formula & system & theory & remark & d$_{TS}$(Ru-C), breaking bond [Å] & TS C···H distance (bond formation) [Å] & ν‡ (magnitude of the imaginary frequency, fixed slab) [cm-1] & net Bader charge of the adsorbate at the transition state [e] & zero-point energy contribution to the forward activation barrier [eV] \\
\hline
reaction Ru(EtCp)(dmpd)* + H* → Ru(EtCp)* + Hdmpd* on Ru(0001) precovered with 5.0 H per nm² & 1.59 nm² cell, Hdmpd: 2,4-dimethyl-1,3-pentadiene, dmpd: 2,4-dimethylpentadienyl & rev-vdW-DF2 & the barrier may be too high, as the path starts above the reactants' lowest state; the search may have missed a lower arrangement of the layer; the barrier may be too low, as DFT didn't follow the whole path; DFT didn't follow the whole path & 2.19 & 1.38 & 645 & 0.16 & -0.01 \\